crystal; space group; system; functional; remark; work function [eV]
HfNbAg; -; (100) film, about 8 Å thick; HSE; -; 3.63
Zr4CSb2As; -; thin (11-20)-oriented layer, about 7 Å thick, with P for the outermost Sb; r²SCAN; -; 3.72
rhombohedral Mg3Ni2In2; R-3m; (10-11) facet, 11.5 Å film; BEEF-vdW; doubtful: the cells may differ in a second way, such as a distortion that only some of them made, so their differences needn't come from the stated change; 3.66
InPd4Sb3; -; thin (010)-oriented layer, about 11 Å thick (on the ordered crystal's own axes), with As for the outermost Sb; HISS+SOC; -; 5.06
Sc3Se; Cmcm; (001) surface, 16.9 Å film; vdW-DF3-opt2; -; 3.41
tetragonal Mn3Si4; I4/mmm; (001) facet, 9.2 Å film; HSEsol; -; 4.16
tetragonal YAu2Al2; I4/mmm; (100) facet, 10.2 Å film; HSE; -; 4.33
tetragonal LaZn3Si; I4mm; (100) facet, 6.2 Å film; HSE; -; 3.56
tetragonal Nb4GaSb2; I4/mcm; (101) facet, 8.9 Å film; HSE; -; 4.10
tetragonal Ti3Pd4; I4/mmm; (001) facet, 10.2 Å film; r²SCAN; -; 3.44
HfTiN2; P63/mmc; (11-20) surface, 6.1 Å film; r²SCAN+SOC; -; 3.47
CoNi4Cu3; P3m1; (11-20) surface, 3.7 Å film; r²SCAN; -; 4.40